At the PBEsol level, ZnNa4As2 [R-3m] ((0001) in-plane biaxial strain of -2.4%) (remark: without LO-TO splitting) shows a highest zone-center phonon of 333 cm⁻¹. At the HSE06 level, AlGaInYSb4 [Pm] (remark: doubtful: it includes the strain energy of another functional's geometry) shows a formation energy of -0.3 eV per atom. According to PBEsol, ordered Hf0.5Zr0.5ZnCuAl [P-4m2] has a formation energy of -0.2 eV per atom. At the r2SCAN+SOC level, ZnCaBa [I4mm] shows a density of states within about 0.2 eV of the Fermi level of 0.928 states/eV per atom and a mean Fermi velocity of 3.749 10⁵ m/s. According to HISS, Sn2GaPtBa [I4mm] has a density of states within about 0.2 eV of the Fermi level of 0.285 states/eV per atom. According to r2SCAN+D3(BJ), Bi2Sr3Se4Te2 [R-3m] has a formation energy of -1.5 eV per atom. According to HSE06, Ba2SnGe [Amm2] has a formation energy of -0.7 eV per atom. At the HSE06 level, Ga4In2NP4As [P1] shows a calculated smallest direct gap of 1.058 eV. At the r2SCAN+rVV10 level, Hf3PtS3Se5 [P3m1] (-1% biaxial strain in the (0001) plane) shows a lowest optical phonon at the zone centre (negative if imaginary) of 16.34 cm⁻¹. According to PBEsol, HfC2 [P6/mmm] has a volume of 9 Å³ per atom. At the MS0 level, Li2KSb [R3m] shows a formation energy of -0.6 eV per atom. At the r2SCAN level, CaZn2S2Te [P3m1] shows an electron effective mass of 0.20 electron masses.